Simulation summary

wurtzite AlN co-doped with Zn (12.5% of cation sites) and W (4.17% of cation sites), stress-free, one quasi-random Al40Zn6W2N48 cell, lowest unconstrained path found for polarization reversal in 48 formula units / r2SCAN meta-GGA (remark: not checked against measurements) / switching barrier 81.0 meV per formula unit
1L-PtSe2 on polar 1L-CuBiP2S6, √3×√3 on 1×1 cells, rotated by 30°, the polar layer strained to fit, the polar layer's dipole away from PtSe2, which lies on its side without the Cu / rev-vdW-DF2 (remark: not checked against measurements) / valence band maximum relative to the vacuum above -5.859 eV / conduction band minimum relative to the vacuum above -4.614 eV
ordered In0.25Al0.75P (P-43m), point defect Ir_{In}, an ordered alloy / r²SCAN with HSE06 band edges / zero phonon line (electron capture at charge +1) 1.34 eV / relaxation energy (electron capture at charge +1) 0.22 eV / mean phonon energy (electron capture at charge +1) 38 meV / lower bound on the Huang Rhys factor (electron capture at charge +1) 5.8 / classical barrier to nonradiative capture (electron capture at charge +1) 1.44 eV / emission width at 300 K (electron capture at charge +1) 0.27 eV
AlN (P63mc), ordered alloy with Bi on 1 of 8 N sites, wurtzite structure, neutral Al8N7Bi cell of symmetry P3m1, in shear on (10-10) along [-12-10], other stresses relaxed / r2SCAN meta-GGA / true shear stress (at 15.5% shear strain) 8.86 GPa / true shear stress (at 17.5% shear strain) 8.81 GPa
purple gold (AuAl2) (Fm-3m), fluorite-type structure, in shear on (001) along [110], other stresses relaxed / GGA-PBEsol (remark: the same calculation in r2SCAN missed its lab check; in r2SCAN an instability sets in before the peak) / ideal shear strength (first peak of the true stress) 10.3 GPa
amorphous InZnO_x (In/Zn = 2/1), O atom (bonded to 3 In and 1 Zn; 3.12 Å from the defect) at an O vacancy (charge 0; the missing O was bonded to 3 In; nearest metals In at 1.9 Å, In at 2.0 Å, In at 2.5 Å, Zn at 3.0 Å and Zn at 3.1 Å) / LAK on r²SCAN geometries (remark: such values missed their lab check; a learned potential made the glass) / quadrupole coupling C_Q of ¹⁷O 4.45 MHz
rhombohedral LaAlO3 (R-3c), Bi on La's site / r²SCAN with HSE06 band edges (remark: spin-orbit coupling matters here, and is left out; r2SCAN misplaces the host's 4f levels; a less sure level; a charge may not be stable; the host's gap may be too narrow) / transition level above valence band (0/-1) 5.04 eV / transition level below conduction band (0/-1) 0.28 eV
(Hf, C)-codoped AlN in the layered hexagonal structure (buckling fixed at zero, 2.08% cation and 2.08% anion substitution, respectively), stress-free, one quasi-random Al47HfCN47 cell / r²SCAN+rVV10 / mean Bader charge of Al 2.53 e / mean Bader charge of Hf 2.31 e / mean Bader charge of N -2.51 e / mean Bader charge of C -2.94 e
Ge_Ga-substituted α-Ga2O3 (R-3c) at an Ge fraction of 1.56% on the Ga site, 6.5×10²⁰ cm⁻³, periodic array of neutral dopants, at the undoped r2SCAN lattice, no spin-orbit coupling / TASK on r²SCAN geometries (remark: the same calculation in HSE06 missed its lab check) / optical effective mass (undoped host with as many electrons in rigid bands) 0.388 m_e / unscreened plasma energy (undoped host with as many electrons in rigid bands) 1.52 eV
HfO2 (Pca21), Si on Hf's site next to interstitial O, charge -1, spin 1/2, about C1 symmetry, nucleus: O with 1 Si at 1.77 Å and 2 Hf at 2.15 to 2.34 Å, 2.48 Å from the atom with the most spin / HSE06 hybrid DFT (remark: this charge is never the stable one; the electron may be partly the host's own) / net p spin on the atom (in its PAW sphere) 0.028 electrons
lone Pt adatom at a square-microfaceted A step on Ag(111) / r²SCAN+rVV10 (remark: this method missed its lab check on metal adatoms; one such structure, met by chance) / adsorption energy from the free atom, once it has entered or rearranged the surface -5.648 eV
migration of Ru atoms through the bulk iridium lattice / GGA-PBEsol (remark: the same calculation in r2SCAN missed its lab check) / energy of the substitutional Ru above the most stable state of Ru there 0.00 eV
an O vacancy near the interface of orthorhombic HfO2(100) on amorphous SiO2, 3.0 Å into the orthorhombic HfO2 from interface 2, at a site bonded to 4 Hf / TASK (remark: one site in one model; a metastable level in HSE06; the same calculation in HSE06 missed its lab check) / transition level above valence band of orthorhombic HfO2 (+1/0) 3.67 eV / transition level above valence band of orthorhombic HfO2 (0/-1) 5.05 eV / transition level above valence band of orthorhombic HfO2 (-1/-2) 4.73 eV
decomposition of surface-bound MoOCl3 to surface-bound MoOCl2 and Cl on Mo(110) with 10.7 coadsorbed O atoms per nm², 1.12 nm² cell / r²SCAN+rVV10//rev-vdW-DF2 (remark: the same calculation in rev-vdW-DF2 missed its lab check on clean surfaces' barriers; the layer rearranges into a higher form than its reference, and a lower one may exist; an adsorbed state may be short-lived; it may split as it lands; a ligand has nearly left the adsorbed molecule; the layer has a lower arrangement that the search missed) / activation barrier from the adsorbed reactant 0.48 eV
reaction Al(CH3CH(CH2)CH3)(CH3)* → Al(CH3CH(CH2)CH3)* + CH3* on Al-terminated D023-ZrAl3(110) / optB88-vdW//rev-vdW-DF2 (remark: the same calculation in rev-vdW-DF2 missed its lab check; no saddle, as the path falls straight to the products; the top lies below the separated reactants or products) / energy of the proposed path's top above the adsorbed reactant -0.02 eV
single Ag interstitial in bond-switching amorphous SiO2 of ordinary density, mean over cells' lowest sites / r2SCAN meta-GGA (remark: not checked against measurements; the glass is a bond-switching model) / transition level above valence band (+1/0) 4.19 eV / transition level above valence band (0/-1) 4.69 eV
α-quartz SiO2(0001) surface with a geminal silanol density of 9.7 nm⁻², ordered monolayer of the silanetriol C11H27NO3Si (O-H* + R-Si(OH)3 → O-Si(OH)2R* + H2O, R = 11-aminoundecyl) / r²SCAN+rVV10 on rev-vdW-DF2 geometries (remark: this kind of calculation missed its lab check; the silanes aren't cross-linked; at one density or more, includes a rearrangement of the surface) / packing density with the lowest energy per molecule (out of 3.25 and 4.87) 4.87 molecules/nm²
metal-ferroelectric-metal stack of (111)-oriented Pca2_1 Hf0.5Zr0.5O2 and Rh(111) electrodes at zero bias, 6 cation planes thick, ordered alloy, fcc Rh strained to fit the film, abrupt single-domain model, polarization counted from cubic fluorite, with 1/2 O removed and 1/2 N added for each outermost cation at its top interface, polarized toward the top interface / r²SCAN+rVV10 (remark: not checked against measurements) / out-of-plane zero-field polarization of the structure in the film's middle (counted from cubic fluorite) 29.4 μC/cm² / electric displacement field in the film's middle 28.5 μC/cm² / out-of-plane strain in the film's middle (relative to the bulk at the same in-plane lattice) 0.1 % / mean out-of-plane polar cation-anion offset in the bulk 0.17 Å
SiH3Cl* → SiH2Cl* + H* on Ru/Si-terminated CsCl-type RuSi(110) with 14.4 Si/nm² preadsorbed, 0.97 nm² cell / r²SCAN+rVV10//rev-vdW-DF2 (remark: the same calculation in rev-vdW-DF2 missed its lab check on clean surfaces' barriers) / activation barrier from the adsorbed reactant 0.73 eV / energy of the transition state relative to the gas-phase reactant 0.41 eV
pristine rutile GeO2(110) after substitution of 2 F for each of 8.4 O/nm², reaction O(surface) + F2(g) → 2 F(surface) + 1/2 O2(g), 1.07 nm² cell / HSE06//r²SCAN+rVV10 (remark: not checked against measurements; sensitive to the slab's thickness) / mean reaction energy (from zero up to this coverage) -4.00 eV
orthorhombic (Pca2_1) HfO2(001) ferroelectric capacitor with Mo(110) electrodes at zero bias, 8 cation planes thick, bcc Mo strained to fit the film, abrupt single-domain model, polarization counted from cubic fluorite, with 1 O added for each outermost cation at its top interface / RPBE on r²SCAN+rVV10 geometries (remark: not checked against measurements; such voltages were far off in lab checks, mostly with the wrong sign) / built-in voltage (top electron barrier minus bottom, at zero displacement field) 0.01 V
hexafluoroacetylacetone (enol) adsorbed on hydroxylated bixbyite In2O3(111), with 3.4 bridging OH per nm², coverage 0.56 per nm², intact / ωB97M-V//r²SCAN+rVV10 (remark: not checked against measurements; at best metastable, as a reacted form is lower in r2SCAN+rVV10) / adsorption energy (negative if bound) -1.77 eV
CH3 on γ-TiAl(110), Al-terminated, precovered with F (17.5 nm⁻²), 1.37 nm² cell / rev-vdW-DF2 (remark: the surface itself rearranges; the layer rearranges into a lower form than its reference; the layer has a lower arrangement that the search missed; the search may have missed a lower arrangement of the layer; may include a further rebuilding of the surface) / net Bader charge on the adsorbate -0.68 e / work function change on adsorption 0.01 eV / highest harmonic wavenumber of the adsorbate 3031 cm-1
α-aluminium oxide, point defect Pt_{i}, net spin 1 μB at charge -1 and 0 μB at charge -2, in a metastable form at charge -1 / r2SCAN meta-GGA (remark: one charge is never the lowest (negative U); one vibration describes it poorly; such values missed their lab check) / Huang Rhys factor (charge -1, from the geometry of charge -2) 43 / effective phonon energy (charge -1, along the -1/-2 configuration coordinate) 33 meV / Huang Rhys factor (charge -2, from the geometry of charge -1) 51 / effective phonon energy (charge -2, along the -1/-2 configuration coordinate) 43 meV / emission width at 0 K (electron capture at charge -1) 0.62 eV / emission width at 0 K (hole capture at charge -2) 0.53 eV